DFT results

Compound; System; Functional; Remark; C_Q(¹¹⁵In) [MHz]; Electric-field-gradient (EFG) asymmetry η
a-InGaZnO4 (cooling rate 3 K/ps); "In atom (bonded to 5 O and 1 H; to 5 O without the defect; 2.44 Å from the defect) at an O vacancy holding one H (charge -1; as H on metal; the missing O was bonded to 1 In, 1 Ga and 2 Zn; nearest metals Ga at 1.7 Å, Zn at 1.9 Å, In at 2.4 Å, Zn at 2.5 Å and Ga at 3.5 Å)"; r2SCAN; "such values missed their lab check, which had only other elements; a learned potential made the glass; it may ionize in a larger cell; metals trap two of the electrons, and in HSE06 such forms are almost never as stable as charge +1"; -212; 0.30